DFT results

[B2GP-PLYP-D3(BJ)//ωB97X-D3(BJ)] the gas-phase dissociative ionization e⁻ + Ru(EtCp)Et → Ru(EtCp) + C2H5⁺ + 2 e⁻ (remark: not checked against measurements): minimum energy thermochemically required for the reaction at 0 K = 11.34 eV
[ωB97M-V//ωB97X-D3(BJ)] DEA reaction of an isolated In(SH) molecule yielding In⁻ and neutral SH (remark: not checked against measurements; an atom's spin-orbit lowering may be too small): minimum energy thermochemically required for the reaction at 0 K = 2.95 eV